Crystal  Case  Method  Remark  (0/−) acceptor level below the conduction band [eV]  (−/2−) double acceptor level below the conduction band [eV]  (0/−) acceptor level above the valence band [eV]  (−/2−) double acceptor level above the valence band [eV]
interstitial O in a-InGaZnO₄ at a reduced density of 5.24 g/cm³  where at net charge 0 the defect is a peroxide dumbbell, its two O ends bound to In at 2.15/2.43 Å and 2.15/2.23 Å respectively  HISS  a learned potential made the glass; not checked against measurements, and a related check on crystals missed; a single hole may be bound too weakly; one site in one model; includes a lasting rearrangement of the glass  0.80  1.97  2.68  1.50